Simulation summary

* amorphous InZnO_x (In/Zn = 1/5), O atom (of a hydroxyl; neighbours Zn at 2.01 Å (which has 4 O), Zn at 2.10 Å (5 O), Zn at 2.11 Å (4 O); H at 0.974 Å; 0.97 Å from the defect) at interstitial H (charge -1; as a hydroxyl; nearest metals Zn at 2.4 Å, Zn at 2.4 Å, Zn at 2.6 Å, Zn at 2.8 Å and In at 2.9 Å): LAK on r²SCAN geometries (remark: such values missed their lab check; a learned potential made the glass; it may ionize in a larger cell; metals trap two of the electrons, and in HSE06 such forms are almost never as stable as charge +1) ¹⁷O quadrupole coupling constant (C_Q) -6.38 MHz, EFG asymmetry parameter η 0.39
* a-In–Ga–Zn–O with cation ratio In:Ga:Zn = 5:1:6, O atom (bonded to 1 In and 3 Zn; 3.60 Å from the defect) at interstitial H (charge -1; as a hydroxyl; nearest metals Zn at 2.3 Å, Zn at 2.4 Å, Zn at 2.5 Å, In at 2.5 Å and Zn at 2.8 Å): HSE06 on r²SCAN geometries (remark: such values missed their lab check; a learned potential made the glass; it may ionize in a larger cell; metals trap two of the electrons, and in HSE06 such forms are almost never as stable as charge +1) ¹⁷O quadrupole coupling constant (C_Q) 1.87 MHz
* amorphous InGaO_x (In/Ga = 1/1), O atom (bonded to 4 In; 3.23 Å from the defect) at an O vacancy with one H 2.1 Å away (charge -1; as H on metal; the missing O was bonded to 2 In and 1 Ga; the metals nearest to the vacant site are Ga at 1.6 Å, In at 2.0 Å, In at 2.2 Å, In at 3.7 Å and Ga at 3.7 Å): HSE06 on r²SCAN geometries (remark: such values missed their lab check; a learned potential made the glass; it may ionize in a larger cell; metals trap two of the electrons, and in HSE06 such forms are almost never as stable as charge +1) ¹⁷O quadrupole coupling constant (C_Q) -1.84 MHz
* amorphous InGaO_x (In/Ga = 1/2), O atom (bonded to 1 In and 2 Ga; 2.85 Å from the defect) (the higher in coupling of 2 such) at an O vacancy holding two H (charge +2; as one H on metal and a hydroxyl; the missing O was bonded to 3 Ga; nearest metals Ga at 2.0 Å, Ga at 2.1 Å, Ga at 2.3 Å, Ga at 2.8 Å and Ga at 3.1 Å): HSE06 on r²SCAN geometries (remark: such values missed their lab check; a learned potential made the glass) ¹⁷O quadrupole coupling constant (C_Q) 5.25 MHz
* amorphous InGaO_x (In/Ga = 1/5), O atom (bonded to 1 In and 2 Ga at 1.84 to 2.10 Å), pristine, quenched model 6: r²SCAN with semicore states (remark: such values missed their lab check; a learned potential made the glass) ¹⁷O quadrupole coupling constant (C_Q) 5.15 MHz
* amorphous InZnO_x (In/Zn = 2/1), O atom (bonded to 4 In; 3.62 Å from the defect) at an O vacancy holding one H (charge -1; as H on metal; the missing O was bonded to 3 In; nearest metals In at 1.7 Å, In at 1.9 Å, In at 2.2 Å, In at 3.3 Å and In at 3.7 Å): HSE06 on r²SCAN geometries (remark: such values missed their lab check; a learned potential made the glass; it may ionize in a larger cell; metals trap two of the electrons, and in HSE06 such forms are almost never as stable as charge +1) ¹⁷O quadrupole coupling constant (C_Q) 2.20 MHz
* amorphous GaZnO_x (Ga/Zn = 1/1), O atom (bonded to 2 Ga and 1 Zn; 1.96 Å from the defect) at an O vacancy (charge +2; the missing O was bonded to 2 Ga and 1 Zn; nearest metals Ga at 2.0 Å, Ga at 2.1 Å, Zn at 2.5 Å, Ga at 3.3 Å and Ga at 3.4 Å): r2SCAN (remark: such values missed their lab check; a learned potential made the glass) ¹⁷O quadrupole coupling constant (C_Q) 6.54 MHz, EFG asymmetry parameter η 0.24
* amorphous In-Ga-Zn oxide (In:Ga:Zn = 2:1:3), O atom (bonded to 1 In, 1 Ga and 1 Zn; 3.99 Å from the defect) at an O vacancy holding two H (charge +2; as one H on metal and a hydroxyl; the missing O was bonded to 3 In and 1 Zn; nearest metals In at 2.0 Å, Zn at 2.3 Å, In at 2.4 Å, In at 2.8 Å and Zn at 2.8 Å): r2SCAN (remark: such values missed their lab check; a learned potential made the glass) ¹⁷O quadrupole coupling constant (C_Q) 3.97 MHz, EFG asymmetry parameter η 0.14